Ga₂AlN₃ in P3m1, trigonal, P3m1 site ordering, fraction of unlike pairs = 17%; GGA-PBE (remark: doubtful: it includes the strain energy of another functional's geometry); ΔEf: -0.76 eV per atom